HfSi2 [Cmcm], free-standing 0.92 nm diameter [100] nanowire, 15 atoms per repeat, as Hf5Si10 by r2SCAN (remark: partly reconstructed from the ideal cut; magnetic here, unlike the bulk, perhaps spuriously; its moments gain little, and may vanish with more k-points) → largest atomic magnetic moment 0.16 μB, lowest atomic magnetic moment (negative if opposed to the largest) -0.01 μB, net sum of the atomic magnetic moments (per 15-atom cell) 0.48 μB